We ran transition-state theory on PBE0-D3(BJ) on r2SCAN+rVV10 geometries on one He atom in amorphous In2O3 (remark: not checked against measurements; a learned potential made the glass; uncertain by an order of magnitude or more; a real film may be far more permeable; in some cells a lower path may be missing) and found that its log₁₀[P/(mol m⁻¹ s⁻¹ Pa⁻¹)] for the dilute gas at 25 °C, 5-cell median is -44.8, its log₁₀[P/(mol m⁻¹ s⁻¹ Pa⁻¹)] for the dilute gas at 200 °C, 5-cell median is -33.3 and its log₁₀[P/(mol m⁻¹ s⁻¹ Pa⁻¹)] for the dilute gas at 400 °C, 5-cell median is -27.4. We ran transition-state theory on r2SCAN on r2SCAN+rVV10 geometries on one triplet O2 molecule in a-ZrSiO4 (remark: not checked against measurements; a learned potential made the glass; the search can miss sites where the gas takes an electron or reacts; uncertain by an order of magnitude or more; a real film may be far more permeable; in some cells a lower path may be missing) and found that its log₁₀[P/(mol m⁻¹ s⁻¹ Pa⁻¹)] for the dilute gas at 25 °C, 5-cell median is -55.6, its log₁₀[P/(mol m⁻¹ s⁻¹ Pa⁻¹)] for the dilute gas at 200 °C, 5-cell median is -40.8, its log₁₀[P/(mol m⁻¹ s⁻¹ Pa⁻¹)] for the dilute gas at 400 °C, 5-cell median is -33.2 and its log₁₀[P/(mol m⁻¹ s⁻¹ Pa⁻¹)] for the dilute gas at 900 °C, 5-cell median is -25.5. When one HF molecule in amorphous SiO2 of ordinary density, built by bond switching is calculated with transition-state theory on r2SCAN+rVV10 (remark: not checked against measurements; the glass is a bond-switching model; may hold only below about 10^3 Pa; uncertain by an order of magnitude or more; a real film may be far more permeable), the log₁₀[P/(mol m⁻¹ s⁻¹ Pa⁻¹)] for the dilute gas at 25 °C, 5-cell median is -14.4. We ran transition-state theory on r2SCAN+rVV10 on one Xe atom in amorphous TiSi2O6 (at one cell's bottleneck, in a ring of 4 Ti, 4 Si and 8 O atoms, centred 1.49 Å from the nearest atom of the undisturbed glass, closest contact Xe to O 2.76 Å) (remark: not checked against measurements; a learned potential made the glass; bonds of the glass change; uncertain by an order of magnitude or more; a real film may be far more permeable) and found that its log_10 of the 25 °C dilute-gas permeability through that cell, expressed in mol s⁻¹ m⁻¹ Pa⁻¹ is -64.0, its log_10 of the 200 °C dilute-gas permeability through that cell, expressed in mol s⁻¹ m⁻¹ Pa⁻¹ is -45.7, its log_10 of the 400 °C dilute-gas permeability through that cell, expressed in mol s⁻¹ m⁻¹ Pa⁻¹ is -36.4 and its log_10 of the 900 °C dilute-gas permeability through that cell, expressed in mol s⁻¹ m⁻¹ Pa⁻¹ is -27.1.